Calculated properties

crystal  symmetry  method  magnetic moment per atom [Bohr magnetons per atom]
Sc₆Co₅Pt  Cmmm, no. 65  r²SCAN  0.1
Pt5Ag  P4/mmm  r²SCAN  0.1
Bi₂RuO₆  P4₂/mnm, no. 136  r²SCAN  0.0
La₂RuZn₂  C2/m, no. 12  r²SCAN  0.0
Sr₂V₃O₉  Cc, no. 9  r2SCAN+U  0.0
Fe3Ni13  P-6m2  r²SCAN  1.1
Hf₂Ni₉Te  P4/mmm, no. 123  r²SCAN  0.0
LiSrEuTeO₆  Pc, no. 7  r²SCAN  0.6
Zn₂Mn₃O₈  P6₃mc, no. 186  r2SCAN+U  0.7
CsCdVBr₆  C2, no. 5  r2SCAN+U+rVV10  0.0
Ca₃RuN₃  Cmcm, no. 63  r²SCAN  0.0
Ba₂NpHfO₆  C2/m, no. 12  r²SCAN  0.0
Co₂Fe₃V(PO₄)₆  P1, no. 1  r2SCAN+U  0.0
Rh3Pt4Cu2  C2/m  r²SCAN  0.0
Mn₃Bi₂Se₂  C2/m, no. 12  r²SCAN  1.6
La₃AlCrS₇  P2₁, no. 4  r²SCAN  0.0
Co2PtSe6  C2/m  r2SCAN+rVV10  0.0
Mn₆O₅F₇  P1, no. 1  r2SCAN+U  1.4
BaPtBi  P6̄m2, no. 187  r2SCAN+rVV10  0.0
CrNi₂Pd  P4/mmm, no. 123  r²SCAN  0.2
VCo  Pm-3m  r²SCAN  1.0
ordered FeTe₀.₇₅Se₀.₂₅  P1, no. 1  r2SCAN+rVV10  0.0
HfTi₂Rh  Immm, no. 71  r²SCAN  0.0
HfTi₄S₈  R3̄m, no. 166  r²SCAN  0.1